DFT results

Calculations on Mn substituting for Cu in θ-Al2Cu (I4/mcm) (25% Mn) with DFT-LDA yield a mean density of states in a window of roughly ±0.4 eV centred on EF of 0.509 states/eV per atom, a degree of spin polarisation around EF of -5.25 %, a net μ_spin per cell of 1.034 μ_B and a highest spin moment of any atom of 0.944 μ_B.

Calculations on BaCuSn (P-6m2) with hybrid DFT (HSE06) yield a mean density of states in a window of roughly ±0.4 eV centred on EF of 0.526 states/eV per atom.

Calculations on a F_B center in hexagonal Pt2B (P63/mmc) (1 out of 8) with hybrid DFT (HSE06) yield a mean density of states in a window of roughly ±0.4 eV centred on EF of 0.325 states/eV per atom.

Calculations on orthorhombic MnPt2Ni5 (Pmmm) with DFT (r2SCAN) yield a mean density of states in a window of roughly ±0.4 eV centred on EF of 0.885 states/eV per atom, a degree of spin polarisation around EF of -60.05 % and a highest spin moment of any atom of 3.849 μ_B.

With r2SCAN+rVV10, we obtain for a neutral Ni vacancy in Pt3Ni (P-6m2) (36-atom cell) (remark: doubtful: the run may have ended in a false, metastable or unconverged electronic or spin state) a mean density of states in a window of roughly ±0.4 eV centred on EF of 1.109 states/eV per atom, a degree of spin polarisation around EF of -36.56 %, a net μ_spin per cell of 15.96 μ_B and a highest spin moment of any atom of 1.140 μ_B.

With HSE12s, we obtain for Ag3Zn2F8 (C2/m) a mean density of states in a window of roughly ±0.4 eV centred on EF of 0.303 states/eV per atom.

Calculations on NbSn4S6Se4 (P3m1) with optB88-vdW yield a mean density of states in a window of roughly ±0.4 eV centred on EF of 0.186 states/eV per atom.

With rVV10, we obtain for tetragonal PuNTe (P4/nmm) a mean density of states in a window of roughly ±0.4 eV centred on EF of 1.367 states/eV per atom, a degree of spin polarisation around EF of 63.67 % and a highest spin moment of any atom of 3.562 μ_B.

Calculations on a neutral N_i center in rhombohedral BaAgZn2 (R-3m) (cell size N_atoms = 32) with hybrid DFT (HSE06) yield a mean density of states in a window of roughly ±0.4 eV centred on EF of 0.459 states/eV per atom.

With optB88-vdW, we obtain for a neutral V_Ag center (next to 2 Ag, 5 Al and 5 Zn) in triclinic Ag3Zn4Al4 (P-1) (cell size N_atoms = 33) a mean density of states in a window of roughly ±0.4 eV centred on EF of 0.316 states/eV per atom.

With hybrid DFT (HSE06), we obtain for a neutral V_Mn center (site 2 of 2) in hexagonal Mn6IrCo (P-6m2) (cell size N_atoms = 24) a mean density of states in a window of roughly ±0.4 eV centred on EF of 0.728 states/eV per atom.

Calculations on A15 V3Pd with r2SCAN+rVV10+SOC yield a mean density of states in a window of roughly ±0.4 eV centred on EF of 1.258 states/eV per atom.

Calculations on Te substituting for Cu in CuO (P42/mmc) (1 in 16) with DFT (r2SCAN) yield a mean density of states in a window of roughly ±0.4 eV centred on EF of 0.589 states/eV per atom.

Calculations on a Zr_Sc center in cubic ScPdNi4 (F-43m) (1 out of 4) with revTPSS yield a mean density of states in a window of roughly ±0.4 eV centred on EF of 1.209 states/eV per atom.

With DFT (r2SCAN), we obtain for a neutral V_Ba center in tetragonal Ba2SrInO (P4/mmm) (cell size N_atoms = 40) a mean density of states in a window of roughly ±0.4 eV centred on EF of 0.645 states/eV per atom.

Calculations on a neutral V_Zn center (site 3 of 3) in tetragonal CaZn11 (I41/amd) (cell size N_atoms = 24) with AM05 yield a mean density of states in a window of roughly ±0.4 eV centred on EF of 0.245 states/eV per atom.

Calculations on a Cd_Zn center in tetragonal Cu2ZnO4 (I41/amd) (1 out of 4) with DFT (PBEsol) (remark: not the ground state; doubtful: the moment doesn't fit the electron count, so bands are partly filled on this k-mesh) yield a mean density of states in a window of roughly ±0.4 eV centred on EF of 0.556 states/eV per atom, a degree of spin polarisation around EF of 16.69 %, a net μ_spin per cell of 13.14 μ_B and a highest spin moment of any atom of 0.806 μ_B.

Calculations on a Mn_Fe center in cubic TaVFe4 (F-43m) (1 out of 16) with DFT (PBEsol) (remark: doubtful) yield a mean density of states in a window of roughly ±0.4 eV centred on EF of 1.395 states/eV per atom, a degree of spin polarisation around EF of -2.60 %, a net μ_spin per cell of 9.512 μ_B and a highest spin moment of any atom of 1.001 μ_B.

Calculations on orthorhombic Sc2Ti3Mn3P4 (Pmm2) with r2SCAN+rVV10 (remark: doubtful) yield a mean density of states in a window of roughly ±0.4 eV centred on EF of 0.515 states/eV per atom, a degree of spin polarisation around EF of 1.05 % and a highest spin moment of any atom of 3.754 μ_B.

With DFT (r2SCAN), we obtain for a Zn_Ni center (12-fold site) in tetragonal Ni7As2Te (I4/mmm) (doped with 14.3% zinc) a mean density of states in a window of roughly ±0.4 eV centred on EF of 0.692 states/eV per atom.

Calculations on a Ni_Cr center in tetragonal CrCuAl2 (P4/mmm) (1 out of 8) with hybrid DFT (HSE06) yield a mean density of states in a window of roughly ±0.4 eV centred on EF of 0.294 states/eV per atom, a degree of spin polarisation around EF of -5.22 %, a net μ_spin per cell of 24.38 μ_B and a highest spin moment of any atom of 3.624 μ_B.

Calculations on a Ni_Zn center in hexagonal Mg2LaZn3 (P6/mmm) (1 out of 18) with r2SCAN+rVV10 yield a mean density of states in a window of roughly ±0.4 eV centred on EF of 0.446 states/eV per atom.

With hybrid DFT (HSE06), we obtain for an Al_Ti center in hexagonal TiB2 (1 out of 8) a mean density of states in a window of roughly ±0.4 eV centred on EF of 0.101 states/eV per atom.

Calculations on monoclinic Pt5Ag7 (Pm) with TM yield a mean density of states in a window of roughly ±0.4 eV centred on EF of 0.488 states/eV per atom.